MgZnO2 (magnesium zinc oxide) (space group I-42d) by r²SCAN -> r2SCAN high-frequency relative permittivity 3.42
Cu2HgSiTe2Se2 (space group C2) by r²SCAN -> r2SCAN high-frequency relative permittivity 12.75
BaGaAlSe4 (barium gallium aluminum selenide) (space group P4/nbm) by r²SCAN -> r2SCAN high-frequency relative permittivity 5.18
CsCOF3 (space group P21/c) by r²SCAN -> r2SCAN high-frequency relative permittivity 2.05
Li2C2H2N10·3H2O (space group P-1) by r²SCAN -> r2SCAN high-frequency relative permittivity 2.52
CuCdVO4 (copper cadmium vanadium oxide) (space group Cmcm) by r²SCAN -> r2SCAN high-frequency relative permittivity 5.83
CuBe2GaTe4 (copper beryllium gallium telluride) (space group I-4) by r²SCAN -> r2SCAN high-frequency relative permittivity 8.64
KPrO2 (potassium praseodymium oxide) (space group R-3m) by r²SCAN -> r2SCAN high-frequency relative permittivity 3.52
ZnAlAsSe (space group R3m) by r²SCAN -> r2SCAN high-frequency relative permittivity 7.30
IrAsSe (space group P213) by r²SCAN -> r2SCAN high-frequency relative permittivity 15.04
Y2S3O12 (space group R-3c) by r²SCAN -> r2SCAN high-frequency relative permittivity 2.32
CsHf2(AsO4)3 (space group R-3c) by r²SCAN -> r2SCAN high-frequency relative permittivity 3.05
MgZnSe2 (magnesium zinc selenide) (space group Pmn21) by r²SCAN -> r2SCAN high-frequency relative permittivity 5.19
Tl2O (thallium oxide) (space group R-3m) by r²SCAN -> r2SCAN high-frequency relative permittivity 11.56
AlGaCu2Se2S2 (space group C2) by r²SCAN -> r2SCAN high-frequency relative permittivity 7.32
Bi7Ca12Ge12SbO48 (space group R-3) by r²SCAN -> r2SCAN high-frequency relative permittivity 4.13
As16S17 (space group P1) by r²SCAN -> r2SCAN high-frequency relative permittivity 5.57
Ag2HgSiSe4 (space group I-4) by r²SCAN -> r2SCAN high-frequency relative permittivity 8.45
LaHSiO3 (space group P-62c) by r²SCAN -> r2SCAN high-frequency relative permittivity 3.59
CuZn2GaTe4 (copper zinc gallium telluride) (space group I-42m) by r²SCAN -> r2SCAN high-frequency relative permittivity 9.37
monoclinic NbAlO4 (space group C2/m) by r²SCAN -> r2SCAN high-frequency relative permittivity 3.83
MoMn2P12 (molybdenum manganese phosphide) (space group C2/c) by r²SCAN -> r2SCAN high-frequency relative permittivity 19.57
defect stannite In2HgTe4 by r²SCAN -> r2SCAN high-frequency relative permittivity 9.84 [experiment: electronic permittivity = 8.57 (defect stannite, single crystal, in the basal plane, 300 K, infrared reflectivity)]
ZrMo2O8 (zirconium molybdenum oxide) (space group C2/m) by r²SCAN -> r2SCAN high-frequency relative permittivity 4.23
Ga4As3P (space group P-43m) by r²SCAN -> r2SCAN high-frequency relative permittivity 10.95 [experiment: GaP0.25As0.75 (alloy, F-43m): electronic permittivity = 10.291 (single crystal, 300 K, infrared optical measurement)]
Sc2Ge2O7 (space group Fd-3m) by r²SCAN -> r2SCAN high-frequency relative permittivity 4.40
NbZrO4F (space group P2221) by r²SCAN -> r2SCAN high-frequency relative permittivity 4.27
Sr2Bi2S5 (space group P-3m1) by r²SCAN -> r2SCAN high-frequency relative permittivity 7.15
AgCdGaTe3 (silver cadmium gallium telluride) (space group Cm) by r²SCAN -> r2SCAN high-frequency relative permittivity 9.72
Ba2Cu2Cd2S5 (barium copper cadmium sulfide) (space group C2/m) by r²SCAN -> r2SCAN high-frequency relative permittivity 6.17
SrLaGa3O7 (strontium lanthanum gallium oxide) (space group Cmm2) by r²SCAN -> r2SCAN high-frequency relative permittivity 3.42
CuInSnSe4 (copper indium tin selenide) (space group I-4) by r²SCAN -> r2SCAN high-frequency relative permittivity 9.00